Simulation summary

[PBE+D3] A-lanthanum(III) oxide(0001) slab, 6.0 Å film: ionisation energy = 5.52 eV
[PBE+D3] 2H-silicon carbide(101̄0) slab, 5.4 Å film, hydrogen-capped: ionisation energy = 5.06 eV
[HSE06+D3(BJ)] hexagonal gadolinium(III) oxide(0001) slab, 5.8 Å film: ionisation energy = 6.92 eV
[HSE06@PBE] PbPTe₃, two-dimensional (2D) nanosheet: ionisation energy = 5.46 eV
[DFT-PBE] tetragonal SiTe₂ (silicon ditelluride) (space group I4̄2d), (110)-oriented surface, 15.5 Å film: ionisation energy = 5.40 eV
[PW91] orthorhombic ordered Zr₀.₅Ti₀.₅O₂(100) slab (space group Pmma), 9.7 Å film: ionisation energy = 6.48 eV
[PBE+D3] trigonal Lu₂O₃ (lutetium(III) oxide) (space group P3̄m1), (0001)-oriented surface, 16.9 Å film: ionisation energy = 6.35 eV
[r²SCAN+D3(BJ)] SnGeSiN4 (space group P21/m), (010) surface, 6.3 Å film: ionisation energy = 6.12 eV
[DFT (r2SCAN)] InSc₂N₃, (001) slab, about 10 Å thick ({110} on the underlying cubic axes): ionisation energy = 3.81 eV
[DFT (r2SCAN)] rhombohedral NbBiLi₂O₆(112̄0) slab (space group R3̄), 5.3 Å film: ionisation energy = 7.05 eV
[DFT (LDA)] 2H-molybdenum ditelluride, two-dimensional (2D) nanosheet, 2 layers: ionisation energy = 4.96 eV [expt.: MoTe2 (P63/mmc): ionisation energy = 4.9 eV ((0001) face, photoemission)]
[HSE06@PBE] akimotoite (MgSiO3) (space group R-3), (0001) surface, 13.7 Å film: ionisation energy = 6.48 eV
[DFT-PBEsol] SbPO₄ (antimony(III) phosphate), two-dimensional (2D) nanosheet: ionisation energy = 6.70 eV
[DFT (r2SCAN)] MoSeTe, neutral Te on the Se site (site 1 of 2) in a sheet, 36-atom cell (remark: doubtful): ionisation energy = 5.11 eV
[PBEsol+D3] monoclinic ordered InSe₀.₇₅S₀.₂₅ (space group Cm), two-dimensional (2D) nanosheet, 1 layer (remark: doubtful): ionisation energy = 6.03 eV
[DFT-PBEsol] cubic HfOS (hafnium oxysulfide) (space group P2₁3), (001)-oriented surface, 8.4 Å film: ionisation energy = 5.12 eV
[HSE06@PBE] Ca3SSe2 (space group P-6m2), (11-20) surface, 10.2 Å film: ionisation energy = 5.24 eV
[DFT-PBEsol] tetragonal TiBrCl(100) slab (space group P4/nmm), 9.2 Å film: ionisation energy = 3.59 eV
[PBEsol+D3(BJ)] BN (boron nitride), Sn at the B position in a sheet, under +1.6% of biaxial strain in its plane, 1 in 16 (remark: doubtful): ionisation energy = 5.34 eV
[HSE06@PBE] stishovite (silicon dioxide), (100)-oriented surface, 14.7 Å film: ionisation energy = 9.94 eV [expt.: SiO2 (amorphous): ionisation energy = 9.4 eV]
[r²SCAN+D3(BJ)] rhombohedral WMo₃S₄Se₄ (space group R3m), two-dimensional (2D) nanosheet, 2 layers (remark: doubtful): ionisation energy = 4.67 eV
[PBE0@PBE] AlN (aluminum nitride), (112̄0)-oriented surface, 4.7 Å film: ionisation energy = 6.64 eV [expt.: AlN (P63mc): ionisation energy = 9.5 eV (air-exposed epitaxial film, unchanged after sputter and anneal, synchrotron ARUPS)]
[DFT (r2SCAN)] PbZn₃Si₂Cl₁₈, two-dimensional (2D) nanosheet: ionisation energy = 7.96 eV
[DFT (r2SCAN)] monoclinic Al₅PAs₃Sb(010) slab (space group Cm), 4.1 Å film: ionisation energy = 5.89 eV
[DFT-PBE] NaCl (table salt), (110)-oriented surface, 21.8 Å film: ionisation energy = 6.24 eV [expt.: NaCl (Fm-3m): ionisation energy = 9 eV]
[DFT-PBEsol] monoclinic HfO2 (space group P21/c), (010) surface, 10.4 Å film: ionisation energy = 3.80 eV
[SCAN] SnSi2Ge3 (space group Imm2), (010) surface, 12.0 Å film, hydrogen-capped: ionisation energy = 4.27 eV
[PW91] cubic PtHfSi(110) slab (space group F4̄3m), 10.8 Å film: ionisation energy = 3.78 eV
[DFT (r2SCAN)] orthorhombic Ga₃AsSb₂(100) slab (space group Imm2), 8.6 Å film: ionisation energy = 4.90 eV
[r²SCAN+rVV10] rhombohedral ordered AlTe₀.₅Se₀.₅ (space group R3m), two-dimensional (2D) nanosheet, 2 layers (remark: doubtful): ionisation energy = 5.34 eV
[PBE0@PBE] trigonal ordered Mg₀.₅Zn₀.₅O(112̄0) slab (space group P3m1), 8.2 Å film: ionisation energy = 7.61 eV
[DFT-PBE] InBP2 (space group R3m), (11-20) surface, 7.4 Å film: ionisation energy = 4.99 eV